Q: What does PBEsol give for Ge3Pd3TaTi2 (Amm2, no. 38)?
A: The formation energy is -0.64 eV per atom.

Task: estimate the MACE-MPA-0 (machine-learned potential) result for Al4MnNi3 (P4/mmm, no. 123).
Answer: formation energy -0.56 eV per atom

Q: What does LDA give for a nanosheet of epsilon-InSe (P-6m2, no. 187) (number of layers: 1)?
A: The formation energy is -0.46 eV per atom.

Q: What does MACE-MPA-0 (machine-learned potential) give for PdPtSi (P-62m, no. 189)?
A: The formation energy is -0.71 eV per atom.

Q: What does LDA give for ordered InTe0.5Se0.25S0.25 (Cm, no. 8) (remark: doubtful: it includes the strain energy of another functional's geometry)?
A: The formation energy is -0.37 eV per atom.

Task: estimate the PW91 result for Mo2TaW2Y (Imm2, no. 44) (remark: doubtful: it includes the strain energy of another functional's geometry).
Answer: formation energy 0.09 eV per atom

Q: What does PBEsol give for TiMo3CN (Imm2)?
A: The formation energy is -0.51 eV per atom.

Q: What does SevenNet-l3i5 (machine-learned potential) give for MgZnF4 (P-421m)?
A: The formation energy is -2.96 eV per atom.

Q: What does PBE give for C3Ge3PbSi4Sn (Cm, no. 8) (remark: doubtful: it includes the strain energy of another functional's geometry)?
A: The formation energy is 0.56 eV per atom.

Task: estimate the PBE result for ordered Mg0.625Zn0.375S0.75Se0.125Te0.125 (Cm, no. 8) (remark: doubtful: it includes the strain energy of another functional's geometry).
Answer: formation energy -1.09 eV per atom

Task: estimate the r2SCAN result for AsK2O6Ta (Fm-3m, no. 225).
Answer: formation energy -2.17 eV per atom

Task: estimate the PBEsol result for Al3P4Y (Cm, no. 8).
Answer: formation energy -0.59 eV per atom